Calculated properties

formula & space group & case & theory & remark & highest zone-center phonon [cm-1] \\
\hline
Ni6SnSb & P-6m2 & - & DFT (r2SCAN) & without LO-TO splitting & 266 \\
ordered GeAs0.25P0.75 & I4mm, #107 & at 3 GPa & MACE-MPA-0 (machine-learned potential) & without LO-TO splitting & 305 \\